NaYS₂(10-14) [R-3m] deposited on CaF₂(110) [Fm-3m], coincidence cell 2 by r2SCAN+rVV10 → ideal work of separation 0.937 J/m^2, shortest nearest-neighbor distance across the interface 2.31 Å, interfacial dipole shift 1.28 eV